| Compound | Space group | Theory | Result | experiment |
|---|---|---|---|---|
| MnNp2O6 | Immm | r2SCAN+U | density 9.40 g/cm³; energy above competing phases 91 meV/atom | - |
| orthorhombic YTa$_3$Ir$_2$B$_4$ | #47 | PBE | density 13.62 g/cm³; energy above competing phases 84 meV/atom; cohesive energy 7.54 eV/atom; states at Fermi level 0.35 per eV per atom | - |
| Tb6Ni7Ga5 | Cm | PBE | density 8.80 g/cm³; energy above competing phases 20 meV/atom; states at Fermi level 0.67 per eV per atom | - |
| triclinic RuBr$_2$Cl$_6$ | #2 | r2SCAN | density 2.91 g/cm³; energy above competing phases 0 meV/atom; cohesive energy 2.30 eV/atom | - |
| trigonal Be$_2$HCl$_3$ | #162 | r2SCAN+rVV10 | density 1.89 g/cm³; energy above competing phases 21 meV/atom; cohesive energy 3.62 eV/atom | - |
| orthorhombic LiBaBi | #62 | PBE | density 5.98 g/cm³; energy above competing phases -86 meV/atom; cohesive energy 2.87 eV/atom | - |
| tetragonal K$_2$V$_2$O$_5$ | #123 | r2SCAN+U | density 3.70 g/cm³; energy above competing phases 229 meV/atom; states at Fermi level 0.24 per eV per atom | - |
| trigonal SrU$_2$O$_6$ | #151 | r2SCAN | density 9.03 g/cm³; energy above competing phases 41 meV/atom; cohesive energy 6.83 eV/atom | - |
| triclinic Ba$_4$CrF$_{10}$ | #2 | r2SCAN+U | density 5.04 g/cm³ | - |
| trigonal potassium nickel(IV) periodate | #149 | r2SCAN | density 4.12 g/cm³; energy above competing phases -8 meV/atom; cohesive energy 3.51 eV/atom | - |
| rhombohedral Lu$_2$C | #166 | r2SCAN | density 9.75 g/cm³; energy above competing phases -92 meV/atom; cohesive energy 5.91 eV/atom; states at Fermi level 0.43 per eV per atom | - |
| tetragonal lanthanum oxide bromide | #129 | vdW-DF3-opt2 | density 6.17 g/cm³; energy above competing phases -172 meV/atom | density = 6.11 g/cm³ (PbFCl type, X-ray density from lattice constants, X-ray diffraction) |
| rhombohedral Ba$_2$LaNbO$_6$ | #148 | r2SCAN | density 6.18 g/cm³; cohesive energy 6.44 eV/atom | - |
| orthorhombic copper silver sulfide | #63 | r2SCAN+rVV10 | density 6.35 g/cm³; energy above competing phases 35 meV/atom; cohesive energy 3.62 eV/atom | density = 6.33 g/cm³ (stromeyerite, calculated from X-ray cell) |
| tetragonal intermetallic PrAu4Zn2 | I4/mmm, no. 139 | r2SCAN | density 13.39 g/cm³; energy above competing phases -15 meV/atom; states at Fermi level 0.45 per eV per atom | - |
| tetragonal lithium metaperiodate | #88 | r2SCAN | density 4.40 g/cm³; cohesive energy 3.02 eV/atom | - |